[PET-MAD-S 1.6 (machine-learned potential)] BaCaHgAs₂ in Cmc2₁, orthorhombic (remark: without LO-TO splitting): highest zone-center phonon frequency = 231 cm⁻¹
[HISS] Mn₂Fe₃Pt₂Ni₃ in P4/mmm, tetragonal (remark: not the ground state): density of states within about 0.2 eV of the Fermi level = 0.276 states/eV per atom, spin polarisation near the Fermi level = -20.69 %, largest spin moment on one atom = 4.141 μB
[LDA] Nb₂PtAl₃ in P6₃/mmc, hexagonal (remark: doubtful: it includes the strain energy of another functional's geometry): formation energy = -0.70 eV per atom
[HSE06@PBE] KSnAs in P63mc, +1% biaxial strain in the (10-10) plane: calculated smallest direct gap = 0.665 eV
[r²SCAN] KCd₂Hg₂P₃ in R3̄m, rhombohedral: formation energy = -0.16 eV per atom
[GGA-PBEsol] Nb2O5 in Pmma: hole mass (harmonic mean over directions) = 1.737 m_e
[mBEEF] NbIr2Al6 in Fmmm: density of states within about 0.2 eV of the Fermi level = 0.534 states/eV per atom
[BEEF-vdW] Ba2LuBiO6 in R-3: formation energy = -2.53 eV per atom